Computed values

## 1T-MoS2
r2SCAN+rVV10 results
relative change in cell parameter a (%) for a relative volume change of 1%: 0.08
relative change in cell parameter c (%) for a relative volume change of 1%: 0.83

## Ag4TiTe4 (#121)
r2SCAN and r2SCAN+rVV10 results
highest polar LO phonon frequency: 255 cm^-1

## α-quartz-type GaAsO4, 300 K
r2SCAN meta-GGA results
median mean free path of heat-carrying phonons: 30 nm
median speed of heat-carrying phonons: 2.3 km/s
τ_median of heat-conducting phonons: 12 ps

## Al2(HPO3)3 (#176), 600 K
r2SCAN meta-GGA results
phonon frequency at which cumulative κ_lat reaches 50% of the total: 68 cm^-1
phonon frequency at which cumulative κ_lat reaches 90% of the total: 208 cm^-1

## WMo3Se2S6 (#187)
r2SCAN and r2SCAN+rVV10 results
remark: signs depend on the cell's orientation
clamped-ion electro-optic coefficient r22: 0.03 pm/V

## Na4PuO4(OH)3·2H2O (#2), Na 1s core level
HSE06 hybrid DFT results
core-electron binding energy (CEBE) measured from the VB top: 1067.10 eV

## CaCu2F8 (#97)
HSE06 hybrid DFT results
optical permittivity ε_opt: 2.45
refractive index n: 1.57
linear birefringence: 0.078
reflectivity below the band gap: 0.049
high-frequency polarizability α∞: 11.3 Å³ per formula unit

## Ba4MgSi2N6 (#70)
r2SCAN meta-GGA results
formation energy per atom: -1.15 eV atom⁻¹

## Fe3B7O14 (Cc)
r2SCAN+U and HSE06 results
optical permittivity ε_opt: 3.14
lattice contribution to the static dielectric constant: 4.05
refractive index n: 1.77
linear birefringence: 0.116
reflectivity below the band gap: 0.077
high-frequency polarizability α∞: 21.8 Å³ per formula unit

## M'-YbTaO4, 600 K
r2SCAN meta-GGA results
phonon frequency at which cumulative κ_lat reaches 50% of the total: 69 cm^-1
phonon frequency at which cumulative κ_lat reaches 90% of the total: 417 cm^-1

## Cd(N2H5)2(SO4)2 (#2), free holes
r2SCAN + spin-orbit coupling results
thermopower at room temperature for a doping level of 1e+18 cm⁻³: 676 μV/K
thermopower at room temperature for a doping level of 1e+19 cm⁻³: 478 μV/K
thermopower at room temperature for a doping level of 1e+20 cm⁻³: 283 μV/K
thermopower at room temperature for a doping level of 1e+21 cm⁻³: 117 μV/K

## Ba3Ge6O9N4 (#143), free holes
HSE06 + spin-orbit coupling results
remark: The holes are so heavy that they may hop rather than move in bands, which the calculation assumes
thermopower at 900 K for a doping level of 1e+18 cm⁻³: 806 μV/K
thermopower at 900 K for a doping level of 1e+19 cm⁻³: 607 μV/K
thermopower at 900 K for a doping level of 1e+20 cm⁻³: 409 μV/K
thermopower at 900 K for a doping level of 1e+21 cm⁻³: 205 μV/K

## Y3As2S (Immm)
r2SCAN meta-GGA results
plasma frequency: 4.3 eV
Fermi-surface rms of the electron group velocity: 0.83 ×10⁶ m/s
N_↑(EF) + N_↓(EF): 0.24 per eV per atom
λ: 0.23
transport electron-phonon coupling constant: 0.28
λtr-weighted median phonon energy: 20 meV

## WSe2 (#186), 600 K
r2SCAN+rVV10 results
phonon frequency at which cumulative κ_lat reaches 50% of the total: 70 cm^-1
phonon frequency at which cumulative κ_lat reaches 90% of the total: 108 cm^-1

## MgZn3O4 (#8)
r2SCAN meta-GGA results
avg. on-site spring constant k of Mg: 218 N/m
avg. on-site spring constant k of Zn: 177 N/m
avg. on-site spring constant k of O: 206 N/m

## SnHPO3 (#9)
r2SCAN+rVV10 results
upper limit of the phonon spectrum: 2455 cm^-1
maximum longitudinal phonon frequency at the Gamma point: 2455 cm^-1
average phonon frequency: 593 cm^-1
first-moment Debye temperature: 1137 K
maximum phonon gap width Δω_max: 1294 cm^-1
vibrational energy at 0 K: 110.3 meV atom⁻¹